We ran r2SCAN+rVV10//rev-vdW-DF2 on NH2 adsorbed on Mo(321) precovered with 1.8 acac per nm² (1.67 nm² cell, acac: acetylacetonate) (remark: the same calculation in rev-vdW-DF2 missed its lab check on clean surfaces; the layer has a lower arrangement that the search missed; the clean surface's cell may differ in width) and found that its E_ads − E_ads(clean surface), positive if weaker is 0.05 eV.

When interstitial H near the Si(001)/Al2O3 interface (1.0 Å into the amorphous Al2O3 from interface 2, the lower (001) face of Si against Al2O3, bonded to 1 O at charge +1, bonded to 1 Si at charge -1, Fermi level at the VBM of Si, against H2 molecules) is calculated with HISS (remark: one site in one model; its rebonding leaves an atom further out short of a bond; not checked against measurements), the E_f (q = 0) is 1.60 eV.

When the Cu-Si pair (Cu_Zn–Si_Zn) in wurtzite ZnO (in its lowest form at each charge) is calculated with DD-r2SCAN (remark: not checked against measurements), the lowest eigenvalue of the elastic dipole tensor in charge state +2, with the Fermi level at the VBM (positive for lattice expansion) is -2.1 eV, the median eigenvalue of Pij for q = +2 and EF = Ev (positive = lattice expansion) is 2.1 eV and the largest elastic dipole eigenvalue at charge +2, Fermi energy at the valence-band maximum (positive if the lattice expands) is 3.7 eV.

We ran RPBE//r2SCAN+rVV10 on the removal of one surface atom as SiCl4(g) on Si(111) bearing one H per top Si atom, following adsorption of 3.5 HCl per nm² (1.15 nm² cell) (remark: not checked against measurements; a rebuilt layer, which a real surface needn't reach; an upper bound) and found that its lowest removal energy found among the sites, with any ligands supplied by the surface is 3.78 eV.

We ran BEEF-vdW on rev-vdW-DF2 geometries on an ordered monolayer of the amine C8H19N (R-NH2 → RNH2*, R = octyl) on bare Nb(110) (3.72 molecules per nm², 2 per cell) (remark: not checked against measurements) and found that its ΔE_rxn per molecule (vs uncoated surface + gas, negative if favourable) is -1.16 eV and its work function of the unfunctionalized surface is 4.67 eV.

When oxygen interstitial near the heterointerface of an amorphous Al2O3 film on amorphous SiO2 (0.9 Å into the amorphous Al2O3 from interface 2, bonded to 4 Al at charge +2, bonded to 4 Al at charge -2) is calculated with r²SCAN (remark: one site in one model; the defect moves or rebonds away from this site; a charge may be bound only by the small cell; the same calculation in HSE06 missed its lab check), the effective correlation energy U for defect charge q = -1 is -0.02 eV.

When Si(CH3)3(N(C(CH3)(NCH3))(CH3))* dissociation to Me-amd* and Si(CH3)3* on a cobalt (0001) surface (Me-amd: N,N'-dimethylacetamidinate) is calculated with r2SCAN+rVV10//rev-vdW-DF2 (remark: the same calculation in rev-vdW-DF2 missed its lab check), the activation energy from the adsorbed reactant is 0.97 eV and the TS energy vs. gas-phase reactant is -0.69 eV.

When an ordered monolayer of the amine C6H7N (R-NH2 → RNH2*, R = phenyl) on bare Ru(10-10) (4.36 molecules per nm², 2 per cell) is calculated with r2SCAN+rVV10 on rev-vdW-DF2 geometries (remark: not checked against measurements), the ΔE_rxn per molecule (vs uncoated surface + gas, negative if favourable) is -1.51 eV and the work function of the unfunctionalized surface is 4.85 eV.

When the reaction Rh(EtCp)(chd)* → Rh(cyclo[CH2CHCHCHCHCH])(EtCp)* + H* on Rh(211) precovered with 7.3 CO per nm² (1.78 nm² cell, chd: 1,3-cyclohexadiene) is calculated with harmonic transition-state theory on RPBE//rev-vdW-DF2 (remark: the barrier may be far too high, as the path may not begin at the reactant's lowest pose; the barrier may be too low, as DFT didn't follow the whole path; may be too fast, as any rise to the separated fragments isn't counted; the reactant is unbound in this method, so this means little), the log₁₀ of the forward rate constant kf (s⁻¹) at 200 °C is -8.3, the log₁₀ of the forward rate constant kf (s⁻¹) at 300 °C is -4.6 and the log₁₀ of the forward rate constant kf (s⁻¹) at 400 °C is -1.9.

When the N-vacancy pair (N_P–V_P) in zinc-blende InP (charge +1, C1 symmetry, local vibrational mode: the 2nd highest of 3) is calculated with r²SCAN (remark: the structure may be metastable in r2SCAN), the harmonic wavenumber is 424 1/cm, the harmonic frequency calculated in the 64-atom host supercell with one k-point is 417 1/cm and the ν̃_harm (¹⁴N → ¹⁵N at the defect's N) is 411 1/cm.

When hexagonal zinc sulfide ZnS in P63mc, No. 186 (wurtzite structure, in tension along [0001], other stresses relaxed) is calculated with PBEsol, the true tensile stress at 14.1% strain is 13.4 GPa, the true tensile stress at 14.6% strain is 13.3 GPa, the true tensile stress at 15% strain is 13.2 GPa, the true tensile stress at 15.6% strain is 13.1 GPa, the true tensile stress at 16.2% strain is 12.7 GPa and the true tensile stress at 17.5% strain is 11.3 GPa.

When a C atom (bonded to 3 H and C; one of 9 alike) of intact adsorbed Ta(NtBu)(NEt2)3 on bare Ir(111) (coverage 0.63 per nm²) is calculated with r2SCAN+rVV10, the shortest C–H bond length is 1.08 Å, the maximum C–H bond length is 1.09 Å, the bond length d(C-C) is 1.52 Å and the z coordinate relative to the highest non-hydrogen atom of the slab without adsorbate is 4.1 Å.

We ran r2SCAN+rVV10 on interstitial F at the coincidence interface of tetragonal MoSi2(110) with two sheets of graphene (one solute atom per 0.71 nm², matched at 4:13 surface cells, rotated by 13.9°, graphene strained by 2.1% and 1.8%) (remark: not checked against measurements; an idealized interface, with no sites tried inside the graphene) and found that its free-surface segregation energy from an interstitial site in bulk MoSi2 (negative if bound) (solute on the graphene fracture surface) is -3.08 eV.

We ran r2SCAN on HSE06 geometries on the Ge-N pair (Ge_Zr–N_O) in monoclinic ZrO2 in P21/c, No. 14 (charge 0, spin 1/2, on the O site with 3 Zr at a mean 2.09 Å, about C1 symmetry, nucleus: O with 3 Zr at 2.05 to 2.17 Å, 2.81 Å from the atom with the most spin) (remark: this charge is never the stable one; in a test radical the isotropic part was over 25% off the all-electron value) and found that its a_iso(¹⁷O) is -12.6 MHz and its A_dip(¹⁷O) (A∥ = A_iso + 2A_dip) is -5.94 MHz.

We ran PBE0-D3(BJ)//ωB97X-D3(BJ) on the gas-phase abstraction Al(CH3)2Cl + CF3 → Al(CH2)(CH3)Cl + CHF3 (remark: the same calculation in ωB97M-V missed its lab check on activation energies) and found that its enthalpy of activation at 298 K (doublet pathway, from separated reactants) is 26.2 kJ mol⁻¹.

When an I atom (in H2IO3Si; bonded to Si; accepting an H bond from O) of the adsorbed product of the step O-SiH2I* + O3 → O-SiHI(OOOH)* (earlier: SiH2I2 binds at O-H and loses I as HI) on α-cristobalite SiO2(101) with 4.9 single silanols per nm² (coverage 0.61 per nm²) is calculated with r2SCAN on r2SCAN+rVV10 geometries (remark: the product may have lower forms), the Bader charge on I in the ground state is -0.58 e, the I Bader charge (core-hole state, incl. hole charge) is 0.14 e and the extra electrons in the adsorbate's Bader volumes with the core hole relative to the ground state (overestimate of charge transfer) is 0.11.

We ran HSE06 on r2SCAN geometries on diamond (Fd-3m) with Sb_C defects at a concentration of 1.4×10²¹ cm⁻³ (site fraction 0.781%) (periodic array of neutral dopants, at the undoped r2SCAN lattice, no spin-orbit coupling) (remark: not checked against measurements; the mass is rough, as the band is strongly mixed) and found that its band velocity at the Fermi surface normalized to the undoped band's (corrected for the dopant array's band folding) is 0.96.

When one N2 molecule in non-crystalline TiO2 (at one cell's lowest site, centred 2.07 Å from the nearest atom of the undisturbed glass, closest contact N to Ti 2.43 Å, at rest) is calculated with r2SCAN+rVV10 (remark: a learned potential made the glass), the highest harmonic frequency from the guest-only partial Hessian is 2470 1/cm, the 2nd highest harmonic frequency of the guest (host atoms fixed) is 330 1/cm, the 3rd highest harmonic frequency from the guest-only partial Hessian is 260 1/cm, the 4th highest harmonic vibrational wavenumber of the guest in the rigid glass is 250 1/cm, the 5th highest harmonic vibrational wavenumber of the guest in the rigid glass is 200 1/cm and the 6th highest harmonic vibrational wavenumber of the guest in the rigid glass is 160 1/cm.

When the etch step (*Ge)GeH2F → *GeF + GeH2(g) (GeH2 leaving) on Ge(111), with one H on each top Ge atom (1.25 nm² cell) is calculated with RPBE//r2SCAN+rVV10 (remark: r2SCAN+rVV10 missed its lab check on desorption), the energy of reaction to form the isolated products is 1.74 eV.

When the Mg-vacancy pair (Mg_Sc–V_O) in bixbyite Sc2O3 (in its lowest form at each charge) is calculated with r²SCAN (remark: the supercell may bias an open shell's anisotropy; not checked against measurements), the minimum principal component of the elastic dipole tensor for q = 0 (positive = expansive) is -3.0 eV, the intermediate eigenvalue of the elastic dipole tensor in charge state 0 (positive for lattice expansion) is -1.8 eV and the P1 in the 0 charge state (elastic dipole principal values ordered P1 ≥ P2 ≥ P3, positive for dilatation of the crystal) is -0.2 eV.

We ran DD-RSH-CAM on Sr replacing Si (Sr_Si) in sinoite (Si2ON2) and found that its minimum Sr–O interatomic distance in charge state +1 is 2.23 Å, its magnitude of the Sr displacement from its lattice site for defect charge +1 is 2.59 Å, its minimum Sr–O interatomic distance in charge state 0 is 2.19 Å and its magnitude of the Sr displacement from its lattice site for defect charge 0 is 2.09 Å.

We ran r2SCAN+rVV10 on layered hexagonal (held flat) ZnO with Cd on 25% of the cation sites (clamped to the wurtzite phase's (0001) plane at 0% biaxial strain, one quasi-random Zn36Cd12O48 cell) (remark: not checked against measurements) and found that its lattice constant a is 3.319 Å and its c-axis lattice parameter is 4.780 Å.

We ran binary-encounter-Bethe (BEB) theory on G0W0 levels//ωB97X-D3(BJ) on gaseous InH2Ph (name: dihydrido(phenyl)indium) (remark: not checked against measurements) and found that its total ionisation cross section σ_ion for 70 eV electrons is 19.4 Å², its total ionisation cross section σ_ion for 100 eV electrons is 18.8 Å², its total ionisation cross section σ_ion for 200 eV electrons is 14.9 Å², its total ionisation cross section σ_ion for 500 eV electrons is 8.85 Å² and its total ionisation cross section σ_ion for 1000 eV electrons is 5.41 Å².

We ran HSE06 on r2SCAN geometries on an O atom (bonded to 3 Ga; 3.08 Å from the defect) at an O vacancy with two H 3.5 and 4.1 Å away (charge 0; as two H on metals; the missing O was bonded to 1 In and 2 Ga; the metals nearest to the vacant site are Ga at 2.0 Å, In at 2.0 Å, Ga at 2.3 Å, In at 3.0 Å and In at 3.5 Å) in amorphous In-Ga-O with In:Ga = 1:2 (remark: such values missed their lab check; a learned potential made the glass) and found that its ¹⁷O NMR quadrupolar coupling parameter C_Q is 5.35 MHz.

When InAs (F-43m) with Ga on 1.56% of the In sites (2.8×10²⁰ cm⁻³) (periodic array of neutral dopants, at the undoped r2SCAN+rVV10 lattice) is calculated with r²SCAN (remark: not checked against measurements), the mean normal strain (εxx + εyy + εzz)/3 on freeing the cell is -0.108 %, the doping-induced linear strain coefficient β (ε = βN) is -3.89 Å3 and the calculated bandgap variation arising from impurity-induced lattice strain alone is 0.018 eV.

We ran PBEsol on r2SCAN geometries on Ge solute in orthorhombic titanium silicide TiSi in Pnma, No. 62 (rich limits set by the pure elements or spontaneous vacancies, ignoring other compounds) (remark: not checked against measurements) and found that its activation energy for interstitial diffusion at equilibrium under Ti-rich conditions, referenced to the most stable site is 7.26 eV and its activation energy for interstitial diffusion at equilibrium under Si-rich conditions, referenced to the most stable site is 5.55 eV.

We ran r2SCAN+rVV10 on the reaction O-H* + Cu(dmap)2 → O-Cu(dmap)* + Hdmap (first ligand exchange; dmap = 1-dimethylamino-2-propoxo) on hydroxylated (0001) surface of α-Al2O3 with a bridging OH density of 15.3 nm⁻² (1.37 nm² cell) and found that its net Bader charge of the reacting Cu atom at the saddle point is 1.15 e and its net Bader charge of the reacting N atom at the saddle point is -1.03 e.

When the Y-vacancy pair (Y_Hf–V_O) in monoclinic HfO2 in P21/c, No. 14 (on the O site with 3 Hf neighbours at a mean 2.08 Å, net spin 0 μB at charge -1 and 1 μB at charge -2) is calculated with DD-r2SCAN (remark: the pair isn't bound at some charges; from an extrapolated curve; such barriers missed their lab check, and real ones can be far lower), the ΔEb for electron capture, q = -1 (classical, from potential energy curves along the configuration coordinate) is 0.03 eV and the activation barrier for capture of an electron at charge -1, Marcus model is 0.03 eV.

When interstitial N diffusion in cubic Ni3Al intermetallic in Pm-3m, No. 221 is calculated with PBEsol + harmonic transition-state theory on rescaled r2SCAN geometries and vibrations (remark: not checked against measurements; run without spin, though r2SCAN would give the crystal moments), the log10 diffusivity (m²/s, T = 100 °C) is -38.7, the log10 diffusivity (m²/s, T = 400 °C) is -23.7, the log10 diffusivity (m²/s, T = 800 °C) is -16.8, the diffusion Ea (local Arrhenius slope, 400 °C) is 2.49 eV and the log10 of the diffusion pre-exponential factor D0 (m²/s) at 400 °C is -5.1.

We ran binary-encounter-Bethe (BEB) theory on G0W0 levels//ωB97X-D3(BJ) on gaseous Cr(CO)4(CNMe) (name: tetracarbonyl(methyl isocyanide)chromium) (remark: not checked against measurements) and found that its total ionisation cross section σ_ion for 50 eV electrons is 21.5 Å², its total ionisation cross section σ_ion for 70 eV electrons is 23.6 Å², its total ionisation cross section σ_ion for 100 eV electrons is 23.9 Å², its total ionisation cross section σ_ion for 200 eV electrons is 20.2 Å², its total ionisation cross section σ_ion for 500 eV electrons is 12.5 Å² and its total ionisation cross section σ_ion for 1000 eV electrons is 7.75 Å².

When the Al-vacancy pair (Al_Ge–V_O) in quartz-type GeO2 (charge 0, spin 1/2, about C1 symmetry, nucleus: Ge with 4 O at 1.73 to 1.75 Å, 3.17 Å from the atom with the most spin) is calculated with r2SCAN on HSE06 geometries (remark: the isotropic part lacks core polarization), the ⁷³Ge Fermi contact hyperfine interaction is -26.7 MHz and the ⁷³Ge anisotropic hf coupling A_aniso (A∥ = A_iso + 2A_aniso) is -1.11 MHz.

We ran r2SCAN ΔSCF on r2SCAN+rVV10 geometries on a C atom (in C10H8Mg; bonded to H, 2 C and Mg; one of 5 alike) of reacted MgCp2 (split into C10H8Mg (on Ta) and 2 × H (on Ta)) on Ta(110) (clean surface) (coverage 0.81 per nm²) (remark: not checked against measurements; other products may be lower) and found that its core-level C 1s binding-energy shift (relative to C bonded to H, 2 C and Mg in gaseous MgCp2, after adding the adsorbate-free surface's work function) is -0.66 eV, its initial-state part of the C 1s shift (relative to C bonded to H, 2 C and Mg in gaseous MgCp2, after adding the adsorbate-free surface's work function) is 1.68 eV and its final-state (screening) part of the C 1s shift (relative to C bonded to H, 2 C and Mg in gaseous MgCp2, after adding the adsorbate-free surface's work function) is -2.34 eV.